## monoclinic NaBaThF₇ in P2₁/m, no. 11
an estimate of Eu²⁺'s light (r2SCAN+U ΔSCF and a learned potential's force constants) results
estimated Eu²⁺ Stokes shift: 0.27 eV
est. emission FWHM (Eu²⁺, 300 K): 210 meV

## tetragonal barium bromochloride in P4/nmm, no. 129
an estimate of Eu²⁺'s light (r2SCAN+U ΔSCF and a learned potential's force constants) results
estimated Eu²⁺ Stokes shift: 0.10 eV
est. emission FWHM (Eu²⁺, 300 K): 120 meV

## K2SiF6 in R-3m
an estimate of Eu²⁺'s light (r2SCAN+U ΔSCF and a learned potential's force constants) results
estimated Eu²⁺ Stokes shift: 0.24 eV
est. emission FWHM (Eu²⁺, 300 K): 190 meV

## tetragonal Rb₆Ba₃P₄S₁₆ in I4̄c2, no. 120
an estimate of Eu²⁺'s light (r2SCAN+U ΔSCF and a learned potential's force constants) results
estimated Eu²⁺ Stokes shift: 0.32 eV
est. emission FWHM (Eu²⁺, 300 K): 224 meV

## orthorhombic strontium thioaluminate in Cccm, no. 66
an estimate of Eu²⁺'s light (r2SCAN+U ΔSCF and a learned potential's force constants) results
estimated Eu²⁺ Stokes shift: 0.12 eV
est. emission FWHM (Eu²⁺, 300 K): 140 meV

## orthorhombic BaCaSiS₄ in Pnma, no. 62
an estimate of Eu²⁺'s light (r2SCAN+U ΔSCF and a learned potential's force constants) results
estimated Eu²⁺ Stokes shift: 0.43 eV
est. emission FWHM (Eu²⁺, 300 K): 256 meV

## hexagonal Ba₃(BO₃)P in P6₃/mmc, no. 194
an estimate of the light of Eu²⁺ (r2SCAN+U ΔSCF and a learned potential's force constants for a structure that it relaxed and DFT didn't) results
estimated Eu²⁺ Stokes shift: 0.32 eV
est. emission FWHM (Eu²⁺, 300 K): 231 meV

## SrAlH4Cl in P3m1
an estimate of Eu²⁺'s light (r2SCAN+U ΔSCF and a learned potential's force constants) results
estimated Eu²⁺ Stokes shift: 0.28 eV
est. emission FWHM (Eu²⁺, 300 K): 252 meV

## RbSrBr3 in Pnma
an estimate of Eu²⁺'s light (r2SCAN+U ΔSCF and a learned potential's force constants) results
estimated Eu²⁺ Stokes shift: 0.15 eV
est. emission FWHM (Eu²⁺, 300 K): 149 meV

## olivine-type Ca₂SiSe₄
an estimate of Eu²⁺'s light (r2SCAN+U ΔSCF and a learned potential's force constants) results
estimated Eu²⁺ Stokes shift: 0.41 eV
est. emission FWHM (Eu²⁺, 300 K): 248 meV